First-principles data

1. pristine copper (111) substrate, surface Cu atom (bonded to 9 Cu, and to N of the adsorbate; 0.1 Å above the adsorbate-free surface's top heavy atom; one of 2 alike) beside the adsorbed product of the step NH3 → NH2* + H* (NH3 dissociates at a bond to H), θ = 1.14 nm⁻²: PBEsol ΔSCF on r²SCAN+rVV10 geometries (remark: the product may have lower forms) EB(Cu 2p3/2) (EF = 0, calibrated to one experimental line) 932.52 eV, Cu 2p3/2 CLS relative to the substrate component -0.29 eV